r2SCAN+rVV10 predicts that Cs3Pb2Cl4F3 (space group Imm2) has a hole mass (along c) of 0.32 m_e and a hole mass (along a) of 0.80 m_e.

r2SCAN gives BiAu3Sb (space group P-1) a formation energy of 0.08 eV/atom.

r2SCAN shifted to the HSE06 gap predicts that CuCdPtO4 (space group Imma) has a refractive index at long wavelengths of 2.35, an electronic permittivity of 5.53, a refractive index at 589 nm of 2.49, a birefringence at long wavelengths of 0.135, a birefringence at 589 nm of 0.161 and a Abbe number of 10.

r2SCAN predicts that Zn8Co (space group I4/mmm) has an electrons per atom (filled shells, Co 3d) of 8.1, a band centre from the Fermi level (filled shells, Co 3d) of -1.98 eV, an electrons per atom (filled shells, Zn 3d) of 10 and a band centre from the Fermi level (filled shells, Zn 3d) of -8.06 eV.

r2SCAN+U+rVV10 gives VRe2O9 (space group Cmc21) a net magnetic moment of 0.00 μB/atom.

r2SCAN+rVV10 predicts that Cu2AgCsS2 (space group C2/m) has an electrons per atom (filled shells, Cs 5p) of 6.0, a band centre from the valence band top (filled shells, Cs 5p) of -8.34 eV, an electrons per atom (filled shells, Ag 4d) of 9.8, a band centre from the valence band top (filled shells, Ag 4d) of -4.19 eV, an electrons per atom (filled shells, Cu 3d) of 9.7 and a band centre from the valence band top (filled shells, Cu 3d) of -2.13 eV.

r2SCAN+rVV10 predicts that NpSc2Cs3Se6 (space group C2/m) has a net magnetic moment of 0.00 μB/atom.

r2SCAN+rVV10 predicts that Ca3BiP (space group P4/mbm) has an electrons per atom (filled shells, Bi 6s) of 1.8, a band centre from the valence band top (filled shells, Bi 6s) of -9.97 eV, an electrons per atom (filled shells, Bi 6p) of 4.9, a band centre from the valence band top (filled shells, Bi 6p) of -1.37 eV, an electrons per atom (filled shells, P 3p) of 5.0 and a band centre from the valence band top (filled shells, P 3p) of -2.07 eV.

r2SCAN+rVV10 gives C13H18N4O2S (space group P-1) a hole mass (at 11° from a) of 14 m_e and a hole mass (at 22° from the normal to the ac plane) of 24 m_e.

r2SCAN+U predicts that WCsH2F8 (space group P-1) has a mean electron effective mass of 34.00 m_e.

r2SCAN+rVV10 gives chromium phosphorus tetrasulfide (space group C2/m) a formation energy of -0.62 eV/atom.

r2SCAN+rVV10 predicts that VRhSe4 (space group Cm) has a plasma frequency of 0.95 eV, a rms Fermi velocity of 2.37 ×10⁵ m/s, a resistivity times mean free path of 138 ×10⁻¹⁶ Ω m², a lowest plasma frequency of 0.74 eV, a highest plasma frequency of 1.15 eV and a resistivity times mean free path along best axis of 89.7 ×10⁻¹⁶ Ω m².